Calculated properties

orthorhombic NiGe [Pnma], (011) surface / r²SCAN / adsorption energy of the undissociated H₂S molecule with the r²SCAN meta-GGA: -0.31 eV
NiBe3 [Pmma], (100) surface / r²SCAN / adsorption energy of the undissociated H₂S molecule with the r²SCAN meta-GGA: -0.45 eV
hexagonal PbPt(101̄0) / r²SCAN / adsorption energy of the undissociated H₂S molecule with the r²SCAN meta-GGA: -0.26 eV
intermetallic Mg₅Rh₂Pt₄Tl(110) [P4/mmm] / r²SCAN / adsorption energy of the undissociated H₂S molecule with the r²SCAN meta-GGA: -0.85 eV
Pd3AsSe2S3 [P212121], (100) surface / r²SCAN / adsorption energy of the undissociated H₂S molecule with the r²SCAN meta-GGA: -0.88 eV
MnPd5Hg2 [C2/m], (001) surface / r²SCAN / adsorption energy of the undissociated H₂S molecule with the r²SCAN meta-GGA: -0.39 eV
MnP-type PdSi(011) [Pnma] / r²SCAN / adsorption energy of the undissociated H₂S molecule with the r²SCAN meta-GGA: -0.29 eV